First-principles data

| crystal | space group | case | theory | remark | heat of formation [eV/atom] |
|---|---|---|---|---|---|
| ordered Mo₁.₅W₁.₅Ge | R-3, No. 148 | 2 + 2 superlattice | PET-MAD-S 1.6 (machine-learned potential) | - | 0.00 |
| Ir3Au2 | R-3m | - | PBEsol | - | 0.27 |
| ordered Si₀.₅Ge₀.₅SSe | C2/m, No. 12 | 1 + 1 superlattice | SCAN+rVV10 | doubtful: it includes the strain energy of another functional's geometry | -0.47 |
| Ce₃CaSe₄ | Cmmm, No. 65 | - | PET-OMat-S (machine-learned potential) | - | -1.83 |